a-SiO2 (4.1 OH/nm²), reaction O-H* + MoCl5 → O-MoCl4* + HCl at a full inhibitor layer of tris(dimethylamino)(methyl)silane (bound by SiMe(NMe2)3 + H* → SiC5H15N2* + C2H7N; 1.4 per nm²), less one molecule per cell,, in-plane cell area 1.45 nm² / optB88-vdW//r2SCAN+rVV10 (remark: not checked against measurements; one patch of a glass that a learned potential made; the slab has a lower form) / transition-state energy relative to the separated reactants: -0.73 eV / E_TS − E_IS, with the adsorbed state as initial state (IS): 0.73 eV / transition-state destabilization by the inhibitor (positive if raised), inhibited minus uninhibited surface at their respective best sites: -0.11 eV / energy of the adsorbed products relative to the separated reactants: -0.93 eV / overall reaction energy, separated reactants to separated products: -0.53 eV
a-Si3N4 with 4.3 NH2/nm² and 4.3 NH/nm², reaction N-H* + Ru(EtCp)(NC4H4) → N-Ru(EtCp)* + pyrrole (Ru(EtCp)(NC4H4) = (ethylcyclopentadienyl)(pyrrolyl)ruthenium) at a full inhibitor layer of acetylacetone (enol) (bound by Hacac + NH2* → C5H7O2* + NH3; 3.4 per nm²), less one molecule per cell,, in-plane cell area 1.16 nm² / HSE06-D3(BJ)//r2SCAN+rVV10 (remark: not checked against measurements; its edge-sharing tetrahedra may be unusually reactive; one patch of a glass that a learned potential made; the slab has a lower form) / transition-state energy relative to the separated reactants: 1.85 eV / E_TS − E_IS, with the adsorbed state as initial state (IS): 2.66 eV / transition-state destabilization by the inhibitor (positive if raised), inhibited minus uninhibited surface at their respective best sites: 1.59 eV / energy of the adsorbed products relative to the separated reactants: 1.42 eV / overall reaction energy, separated reactants to separated products: 2.01 eV